1. YAG (Y3Al5O12) (space group Ia-3d), Rh on Al's site, on the 16a site with 6 O neighbours at a mean 1.92 Å: r2SCAN meta-GGA minimum Rh–O interatomic distance in charge state 0 2.05 Å, off-center displacement of Rh (charge state 0) 0.00 Å, minimum Rh–O interatomic distance in charge state -1 2.10 Å, off-center displacement of Rh (charge state -1) 0.00 Å, minimum Rh–O interatomic distance in charge state -2 2.26 Å, off-center displacement of Rh (charge state -2) 0.13 Å